First-principles data

| crystal | space group | functional | G (polycrystalline average) [GPa] | orientation-averaged Young's modulus [GPa] | isotropic Poisson's ratio | elastic modulus C11 [GPa] | elastic modulus C12 [GPa] | elastic modulus C13 [GPa] |
|---|---|---|---|---|---|---|---|---|
| cubic NH4Cl | P-43m | vdW-DF2 | 12.9 | 32.9 | 0.276 | 45.0 | 14.2 | 14.2 |